Simulation summary

α-cristobalite SiO2(101) with 4.9 single silanols per nm², band of the bend of CH bonded to two C and Hf (mixed with the C-C stretch of CH bonded to two C and Hf; the 3rd highest in wavenumber of 5 such; 2 modes per cell) at the reacting site after the step O-H* + Hf(MeCp)2Me(OMe) → O-Hf(MeCp)2(OMe)* + CH4, 1.6 nm² cell | rev-vdW-DF2 (remark: not checked against measurements; the product may have lower forms) | IR intensity per cell from the dynamic dipole normal to the surface 2.0 km/mol
(NH2 + H)/Si(100)-(2×1) with one pair on every dimer and all pairs oriented alike along the row, band of the antisymmetric N-H stretch of NH2 bonded to Si (the lower in wavenumber of 2 such; one mode per cell) at the reacting site after the step N-H* + MoO2Cl2 → N-MoO2Cl* + HCl, 1.2 nm² cell | PBEsol (remark: not checked against measurements; the product may have lower forms) | IR intensity per cell from the dynamic dipole normal to the surface 2.2 km/mol
(0001) surface of β-Si3N4 bearing 6.0 NH2 and 6.0 NH per square nanometer, band of the N-H stretch of hydrogen-bonded NH2 bonded to two Si (the lower in wavenumber of 2 such; one mode per cell) at the reacting site before the step N-MoF5* + N2H4 → N-MoF4(NHNH2)* + HF (earlier: MoF6 binds at N-H and loses F as HF; one surface proton had also moved), 1.5 nm² cell | PBEsol (remark: not checked against measurements; rough, from few k-points) | per-cell infrared absorption intensity summed over x and y in the surface plane 1800 km/mol
Si0.5Ge0.5(100)-(2×1) with the single dangling bond of every dimer atom passivated by H, band of the symmetric Mo-O stretch of O bonded to Mo (one mode per cell) at the reacting site after the step Si-H* + MoO2Cl2 → Si-MoO2Cl* + HCl, 1.2 nm² cell | r2SCAN+rVV10 (remark: not checked against measurements; this method's intensities are noisy on Si and Ge, and weak ones by twofold or more; one random arrangement of the alloy; the product may have lower forms) | IR intensity per cell from the dynamic dipole normal to the surface 53 km/mol
hydroxylated α-Al2O3(0001) (15.3 bridging OH/nm²), band of the O-H stretch of OH bonded to two Al (the higher in wavenumber of 2 such; 7 modes per cell), 1.4 nm² cell | rev-vdW-DF2 (remark: not checked against measurements) | IR intensity per cell from the dynamic dipole normal to the surface 76 km/mol
(OH + H)/Ge(100)-(2×1) with one pair on every dimer and all pairs oriented alike along the row, band of the symmetric C-H stretch of CH3 bonded to N (6 modes per cell) at the reacting site after the step O-H* + Hf(NMe2)4 → O-Hf(NMe2)3* + HNMe2, 1.3 nm² cell | rev-vdW-DF2 (remark: not checked against measurements; the product may have lower forms) | IR intensity per cell from the dynamic dipole normal to the surface 140 km/mol
(NH2 + H)/AlN(10-10) at full coverage (one NH2 atop each surface Al, one H atop each surface N), band of the Al-N stretch of NH2 bonded to Al (mixed with the motion of the slab's own bonds; the lower in wavenumber of 2 such; 2 modes per cell) at the reacting site before the step N-H* + MoO2Cl2 → N-MoO2Cl* + HCl, 0.9 nm² cell | rev-vdW-DF2 (remark: not checked against measurements) | IR intensity per cell from the dynamic dipole normal to the surface 0.9 km/mol
bare Ru(0001), band of the bend of OH bonded to three Ru (2 modes per cell) at the reacting site after the step H2O → OH* + H* (H2O dissociates at a bond to H), 1.0 nm² cell | PBEsol (remark: not checked against measurements; the product may have lower forms) | IR intensity per cell from the dynamic dipole normal to the surface 0.0 km/mol
hydroxylated (-111) surface of monoclinic HfO2 with 2.3 terminal OH/nm² and 2.3 bridging OH/nm², band of the symmetric N-C stretch of CH3 bonded to N (mixed with the rock of CH3 bonded to N; one mode per cell) at the reacting site after the step O-H* + SiMe2(NMe2)2 → O-SiMe2(NMe2)* + HNMe2, 1.3 nm² cell | r2SCAN+rVV10 (remark: not checked against measurements; the product may have lower forms) | IR intensity per cell from the dynamic dipole normal to the surface 14 km/mol